First-principles data

- trigonal TaSi₃C₄ (P3m1, No. 156), -1.5% uniaxial strain along [11-20]: DFT (r2SCAN) average transverse strain 0.255 %
- Ba2AgAuBi2 (P-6m2), -3% uniaxial strain along [0001]: DFT (LDA) average transverse strain 0.503 %
- δ-WN (P-6m2, No. 187), -0.8% uniaxial strain along [1-100]: DFT-PBE average transverse strain 0.200 %
- rhombohedral CrCl₃ (R-3, No. 148), -1.5% uniaxial strain along [11-20]: r²SCAN+rVV10 average transverse strain 0.328 %
- Li5AgCl6 (P-3m1), -3% uniaxial strain along [1-100]: DFT-PBEsol average transverse strain 0.825 %
- β-MnO2 (P42/mnm), -1% uniaxial strain along [001]: DFT-PBEsol average transverse strain 0.292 %
- 1T-PtSe2 (P-3m1), -1.2% uniaxial strain along [1-100]: PBE+D3(BJ) average transverse strain 0.476 %
- α-quartz SiO₂ (P3₁21, No. 152), +2% uniaxial strain along [0001]: DFT-PBEsol (remark: doubtful) average transverse strain -0.115 %
- trigonal WMoS₃Se (P3m1, No. 156), -4.5% uniaxial strain along [0001]: PBE+D3(BJ) average transverse strain 0.282 %
- rhombohedral MgSnO₃ (R32, No. 155), -1.2% uniaxial strain along [11-20]: DFT-PBEsol average transverse strain 0.371 %
- tetragonal BaZrIn₆ (P4/mmm, No. 123), +2% uniaxial strain along [001]: DFT-PBEsol average transverse strain -0.569 %
- 4H-C, +0.8% uniaxial strain along [0001]: DFT-PBEsol average transverse strain -0.025 %
- trigonal ordered Cd₀.₅Zn₀.₅O (P3m1, No. 156), +1.5% uniaxial strain along [0001]: DFT-PBEsol average transverse strain -0.630 %
- rhombohedral BaNb₃O₆ (R3m, No. 160), +1% uniaxial strain along [0001]: DFT-PBEsol average transverse strain -0.121 %
- tetragonal Ba₆ZrSnO₂ (P4/mmm, No. 123), +3% uniaxial strain along [001]: DFT (LDA) average transverse strain -0.675 %
- InS (I4/mcm), +0.75% uniaxial strain along [110]: DFT (r2SCAN) average transverse strain -0.200 %
- HfZrN2F2 (P-4m2), +2% uniaxial strain along [110]: DFT-PBEsol average transverse strain -0.357 %
- Ga2AlAs3 (P3m1), +1% uniaxial strain along [11-20]: DFT-PBEsol average transverse strain -0.249 %
- tetragonal ZnO (P4₂/mnm, No. 136), +1% uniaxial strain along [001]: DFT-PBE average transverse strain -0.440 %
- SmB5P (P4mm), +3.6% uniaxial strain along [001]: DFT-PBE average transverse strain -0.545 %
- stannite-type Cu₂MnSnS₄, -0.75% uniaxial strain along [100]: DFT-PBE (remark: doubtful) average transverse strain 0.291 %
- rhombohedral ordered Sn₀.₁₂₅Si₀.₈₇₅C (R3m, No. 160), -1% uniaxial strain along [11-20]: DFT-PBE average transverse strain 0.150 %
- rhombohedral AgCrS₂ (R3m, No. 160), +2% uniaxial strain along [0001]: DFT (r2SCAN) average transverse strain -0.648 %
- L10 PdZn, +1.6% uniaxial strain along [001]: DFT-PBEsol average transverse strain -0.625 %
- trigonal InGa₂N₃ (P3m1, No. 156), -2.4% uniaxial strain along [1-100]: DFT-PBEsol average transverse strain 0.675 %
- alpha-LaC₂, +1.6% uniaxial strain along [001]: DFT-PBEsol average transverse strain -0.178 %
- trigonal TiSi₃O₈ (P3m1, No. 156), +1.2% uniaxial strain along [1-100]: DFT-PBEsol average transverse strain -0.419 %
- rhombohedral TiCrC₂ (R-3m, No. 166), -2.4% uniaxial strain along [0001]: DFT-PBEsol average transverse strain 0.609 %
- rhodochrosite (MnCO₃), -0.5% uniaxial strain along [11-20]: DFT-PBEsol average transverse strain 0.185 %
- ZrSnGeSi3N8 (R3m), -1.2% uniaxial strain along [0001]: DFT (r2SCAN) average transverse strain 0.254 %
- hexagonal ordered Ta₀.₅Nb₀.₅Co₃ (P-6m2, No. 187), -1.2% uniaxial strain along [0001]: DFT-PBEsol average transverse strain 0.304 %
- CuPt-ordered GaAlAs2 (R3m), -2.25% uniaxial strain along [0001]: DFT (LDA) average transverse strain 0.500 %